First-principles data

1. Ag8Cu (P-3m1): EAM (force field) (remark: without LO-TO splitting) highest Γ-point phonon frequency 199 1/cm